Simulation summary

rhombohedral LiMg4PdAu2 (R-3m) was studied in r2SCAN, where its unscreened free-carrier plasma energy ħω_p equals 6.07 eV, its minimum principal-axis bare plasma energy ħω_p,min equals 5.26 eV, its lowest plasmon frequency equals 8.54 eV, its Q_LSP (−ε′/ε″) at 633 nm equals 1.9, its solar absorptance of an opaque sample equals 23 % and its luminous transmittance of a 10 nm thick film equals 42 %.